Calculations on triclinic TiTa₂NbC₄ [P1̄, #2] with RPBE yield a density of states within about 0.4 eV of the Fermi level of 0.327 states/eV per atom.